Task: estimate the r²SCAN+U result for Sr2UZrO6 (P2_1/c, no. 14).
Answer: conduction-band effective mass 2.30 m₀

Q: What does r²SCAN+rVV10 give for Na3DyBr6 (R3, no. 146)?
A: The conduction-band effective mass is 3.70 m₀.

Task: estimate the r²SCAN+rVV10 result for SrGeSe2 (C2/c, no. 15).
Answer: conduction-band effective mass 0.38 m₀

Q: What does r²SCAN+rVV10 give for C4H18Cl6Hg3N2O2S2 (P-1, no. 2)?
A: The conduction-band effective mass is 1.30 m₀.

Task: estimate the r²SCAN+rVV10 result for Tl2ReCl5F (I4mm, no. 107).
Answer: conduction-band effective mass 7.10 m₀

Q: What does r2SCAN meta-GGA give for CsCuF6 (R-3m, no. 166)?
A: The conduction-band effective mass is 4.40 m₀.

Q: What does r2SCAN meta-GGA give for Cs3MgZn2F9 (P-3m1, no. 164)?
A: The conduction-band effective mass is 0.50 m₀.

Task: estimate the r²SCAN+rVV10 result for K2ThSnS4 (P2/m).
Answer: conduction-band effective mass 0.97 m₀

Q: What does r²SCAN+rVV10 give for Sr2(O2)Br3 (C2/m, no. 12)?
A: The conduction-band effective mass is 29.00 m₀.

Q: What does r²SCAN+U give for NiGa2O4 (R3m, no. 160)?
A: The conduction-band effective mass is 0.28 m₀.

Q: What does r2SCAN meta-GGA give for CaFeOSe (Cmc2_1, no. 36)?
A: The conduction-band effective mass is 2.60 m₀.

Task: estimate the r²SCAN+rVV10 result for KLaSe2 (R-3m, no. 166).
Answer: conduction-band effective mass 0.65 m₀

Task: estimate the r2SCAN meta-GGA result for ZrNbO4 (Cmmm, no. 65).
Answer: conduction-band effective mass 1.00 m₀

Q: What does r²SCAN+rVV10 give for Cs2CeScSe4 (P-3m1, no. 164)?
A: The conduction-band effective mass is 0.77 m₀.

Q: What does r²SCAN+rVV10 give for ordered Cs0.5Na0.5MgP (P4mm, no. 99)?
A: The conduction-band effective mass is 0.26 m₀.

Task: estimate the r²SCAN+U result for Fe2OBr2 (Fddd).
Answer: conduction-band effective mass 1.60 m₀

Task: estimate the r²SCAN+U result for MgNiCrO(PO4)2 (Pnma, no. 62).
Answer: conduction-band effective mass 15.00 m₀

Task: estimate the r2SCAN meta-GGA result for Li8As2Se (Immm, no. 71).
Answer: conduction-band effective mass 0.44 m₀

Task: estimate the r²SCAN+U result for MnVF6 (P-1, no. 2).
Answer: conduction-band effective mass 6.70 m₀

Q: What does r²SCAN+rVV10 give for CsLaSeS (R3m, no. 160)?
A: The conduction-band effective mass is 0.58 m₀.

Task: estimate the r²SCAN+U result for Rb2U(PO4)2 (P-3, no. 147).
Answer: conduction-band effective mass 13.00 m₀

Q: What does r²SCAN+rVV10 give for CrSiS3 (R-3, no. 148)?
A: The conduction-band effective mass is 1.50 m₀.

Q: What does r2SCAN meta-GGA give for Sr3OsN3 (P63/m)?
A: The conduction-band effective mass is 2.80 m₀.

Task: estimate the r²SCAN+rVV10 result for NaCaGeBr5 (C2/c, no. 15).
Answer: conduction-band effective mass 1.50 m₀